Computed values

With HSE, we obtain for As substituting for S (site 5 of 5) in MgZn5S5Te (P3m1) (1 in 15) a computed largest energy gap near the Fermi level of 1.620 eV and a computed gap between the highest occupied and lowest unoccupied levels of 0.000 eV.
With vdW-DF, we obtain for Al<sub>Ga</sub> (site 2 of 7) in Ga<sub>7</sub>InN<sub>8</sub> (Pm) (1 in 14) a computed largest energy gap near the Fermi level of 1.631 eV and a computed gap between the highest occupied and lowest unoccupied levels of 1.631 eV.
Calculations on Cd<sub>2</sub>MgS<sub>3</sub> (Immm) with MN12-SX yield a computed largest energy gap near the Fermi level of 1.904 eV and a computed gap between the highest occupied and lowest unoccupied levels of 1.904 eV.
With DD-RSH-CAM, we obtain for vanadium replacing Si (site 2 of 2) in SiO<sub>2</sub> (C2/c) (1 in 18) a computed largest energy gap near the Fermi level of 8.055 eV, a computed gap between the highest occupied and lowest unoccupied levels of 8.055 eV, a net spin magnetization integrated over the cell of 1 μ_B and a largest atomic spin magnetic moment of 0.825 μ_B. In the lab, undoped SiO2 (hexagonal, P3121) shows a band gap of 8.9 eV (direct).
Calculations on BiAuRb<sub>2</sub> (Cmcm) with r²SCAN yield a computed largest energy gap near the Fermi level of 1.148 eV and a computed gap between the highest occupied and lowest unoccupied levels of 1.148 eV.
With r²SCAN+D3(BJ)-ATM, we obtain for Sb substituting for Te in CsAcTe2 (R-3m) (7.14% Sb) (remark: doubtful: the cells may be in different spin or electronic states, so their differences needn't come from the stated change) a computed largest energy gap near the Fermi level of 1.317 eV and a computed gap between the highest occupied and lowest unoccupied levels of 0.346 eV.
Calculations on neutral F<sub>i</sub> in MnZnAc<sub>2</sub>O<sub>6</sub> (C2/m) (30-atom cell) with B3LYP (remark: doubtful) yield a computed largest energy gap near the Fermi level of 2.200 eV.
With HSE, we obtain for In<sub>Si</sub> in ZrHf<sub>2</sub>SiC<sub>4</sub> (P3m1) (1 in 4) a computed largest energy gap near the Fermi level of 1.199 eV, a computed gap between the highest occupied and lowest unoccupied levels of 0.067 eV, a net spin magnetization integrated over the cell of 1 μ_B and a largest atomic spin magnetic moment of 0.189 μ_B.
Calculations on a neutral P vacancy in BaGeP2 (I-42d) (32-atom cell) with LDA yield a computed largest energy gap near the Fermi level of 0.347 eV and a computed gap between the highest occupied and lowest unoccupied levels of 0.000 eV.
Calculations on neutral V<sub>Te</sub> (site 4 of 6) in Zn<sub>2</sub>HgTe<sub>3</sub> (Cm) (36-atom cell) with HSE yield a computed largest energy gap near the Fermi level of 1.705 eV and a computed gap between the highest occupied and lowest unoccupied levels of 1.705 eV.
Calculations on stannite Cu2HgSiTe4 (I-42m) with CAM-B3LYP yield a computed largest energy gap near the Fermi level of 3.392 eV and a computed gap between the highest occupied and lowest unoccupied levels of 3.392 eV.
With r²SCAN, we obtain for As substituting for O in geikielite (MgTiO3) (R-3) (1 in 24) (remark: doubtful) a computed largest energy gap near the Fermi level of 1.176 eV. Experimentally, undoped MgTiO3 (geikielite, R-3) has a band gap of 3.7 eV.
Calculations on S<sub>O</sub> (5-fold site) in orthorhombic TiCaO<sub>3</sub> (1 in 24) with HSE yield a computed largest energy gap near the Fermi level of 3.469 eV and a computed gap between the highest occupied and lowest unoccupied levels of 3.469 eV. Experiment gives undoped TiCaO3 (Pnma) a band gap of 3.5 eV (approximate value).
With HSE, we obtain for neutral V<sub>Co</sub> in AlCo<sub>2</sub>Ta<sub>2</sub>Sb (I-42d) (24-atom cell) a computed largest energy gap near the Fermi level of 0.568 eV and a computed gap between the highest occupied and lowest unoccupied levels of 0.000 eV.
With HSE06+D3, we obtain for HfI<sub>4</sub> (P2/c) a computed largest energy gap near the Fermi level of 3.122 eV and a computed gap between the highest occupied and lowest unoccupied levels of 3.122 eV.
Calculations on a neutral Sb-on-P antisite in Al5PSb4 (I-4) (40-atom cell) with HSE yield a computed largest energy gap near the Fermi level of 1.723 eV and a computed gap between the highest occupied and lowest unoccupied levels of 1.723 eV.
Calculations on Te<sub>P</sub> (site 1 of 3) in Ga<sub>4</sub>P<sub>3</sub>As (Cc) (1 in 12) with HSE (remark: doubtful: differences from other cells or methods may come from unequal k-meshes, smearings or other settings) yield a computed largest energy gap near the Fermi level of 1.577 eV. Measurements on GaP0.75As0.25 (alloy, F-43m) find a band gap of 2.12 eV (300 K, indirect, single-crystal epitaxial film, optical measurement).
Calculations on Cs substituting for Rb in RbKC2 (Pnma) (1 in 8) with HSE12 yield a computed largest energy gap near the Fermi level of 5.391 eV and a computed gap between the highest occupied and lowest unoccupied levels of 5.391 eV.
With HSE, we obtain for a neutral Ge-on-Si antisite (next to 4 Ge) in Ge3Si2 (C2/c) (50-atom cell) a computed largest energy gap near the Fermi level of 0.970 eV and a computed gap between the highest occupied and lowest unoccupied levels of 0.970 eV. In experiments on Si0.4Ge0.6 (alloy, amorphous), the optical gap is 1.53 eV (film, hydrogenated (about 10 at.% H), E04 gap (absorption 10^4 cm-1), photothermal deflection spectroscopy).
Calculations on Se<sub>S</sub> in TaAgRb<sub>2</sub>S<sub>4</sub> (P-1) (1 in 16) with DD-r²SCANH yield a computed largest energy gap near the Fermi level of 4.585 eV and a computed gap between the highest occupied and lowest unoccupied levels of 4.585 eV.
With HSEsol, we obtain for Ge<sub>7</sub>S<sub>2</sub>Se<sub>4</sub>Te (Cm) a computed largest energy gap near the Fermi level of 0.340 eV and a computed gap between the highest occupied and lowest unoccupied levels of 0.340 eV.
Calculations on Fe substituting for Cu in Cu2ZnSiSe4 (Pmn21) (1 in 8) with r²SCAN0 (remark: doubtful) yield a computed largest energy gap near the Fermi level of 1.919 eV. In the lab, undoped Cu2ZnSiSe4 (wurtz-stannite, Pmn21) shows a band gap of 2.2 eV (indirect, E parallel to c, extrapolated to 0 K).
Calculations on Cd<sub>Tl</sub> (9-fold site) in Tl<sub>9</sub>GdTe<sub>6</sub> (I4/m) (1 in 18) with HSEsol yield a computed largest energy gap near the Fermi level of 0.224 eV, a net spin magnetization integrated over the cell of 13 μ_B and a largest atomic spin magnetic moment of 7.082 μ_B.
Calculations on K<sub>3</sub>TeH (Pm-3m) with HISS yield a computed largest energy gap near the Fermi level of 4.143 eV and a computed gap between the highest occupied and lowest unoccupied levels of 4.143 eV.
Calculations on Hg<sub>Au</sub> in AuKSe (Cmcm) (1 in 8) with GW (G0W0@HSE06) (remark: doubtful) yield a computed largest energy gap near the Fermi level of 1.482 eV.
Calculations on a neutral Ga-on-P antisite (next to 4 Ga) in InGa4P4Sb (Imm2) (30-atom cell) with r²SCAN0 (remark: doubtful: the moment doesn't fit the electron count, so bands are partly filled on this k-mesh) yield a computed largest energy gap near the Fermi level of 0.736 eV, a computed gap between the highest occupied and lowest unoccupied levels of 0.000 eV, a net spin magnetization integrated over the cell of 1 μ_B and a largest atomic spin magnetic moment of 0.126 μ_B.
With r²SCAN+rVV10, we obtain for beta-CoSO<sub>4</sub> (remark: not the ground state) a computed largest energy gap near the Fermi level of 1.784 eV and a computed gap between the highest occupied and lowest unoccupied levels of 1.784 eV.
Calculations on Te substituting for Cl (site 2 of 3) in Na4AgCl5 (C2/m) (1 in 15) with HSE yield a computed largest energy gap near the Fermi level of 1.921 eV, a computed gap between the highest occupied and lowest unoccupied levels of 1.294 eV, a net spin magnetization integrated over the cell of 1 μ_B and a largest atomic spin magnetic moment of 0.572 μ_B.
Calculations on Hf<sub>Lu</sub> in MnLu<sub>2</sub>Se<sub>4</sub> (I4<sub>1</sub>/amd) (1 in 8) with HSE (remark: doubtful: the moment doesn't fit the electron count, so bands are partly filled on this k-mesh) yield a computed largest energy gap near the Fermi level of 1.276 eV, a computed gap between the highest occupied and lowest unoccupied levels of 0.000 eV, a net spin magnetization integrated over the cell of 19.5 μ_B and a largest atomic spin magnetic moment of 4.461 μ_B.
Calculations on neutral V<sub>Au</sub> in a sheet of InAuTe<sub>2</sub> (32-atom cell) with HSE12 yield a computed largest energy gap near the Fermi level of 1.481 eV, a computed gap between the highest occupied and lowest unoccupied levels of 1.481 eV, a net spin magnetization integrated over the cell of 1 μ_B and a largest atomic spin magnetic moment of 0.334 μ_B.
Calculations on neutral Te<sub>i</sub> in Cd<sub>2</sub>MgSe<sub>2</sub>Te (P3m1) (24-atom cell) with r²SCAN+rVV10 yield a computed largest energy gap near the Fermi level of 1.315 eV and a computed gap between the highest occupied and lowest unoccupied levels of 1.315 eV.
Calculations on neutral Ar<sub>i</sub> in AuK<sub>2</sub>Cs<sub>3</sub>As<sub>2</sub> (R-3m) (32-atom cell) with HSE yield a computed largest energy gap near the Fermi level of 1.379 eV and a computed gap between the highest occupied and lowest unoccupied levels of 1.379 eV.